Computed values

formula  space group  functional  remark  theoretical band gap [eV]
Zn4S3Te  P-4m2  HSE06 hybrid DFT  -  2.1
Zn3Sb6Se2S  Cm, no. 8  rVV10  doubtful: it relaxed to a cell whose proportions differ from the given one's by over 8%  0.1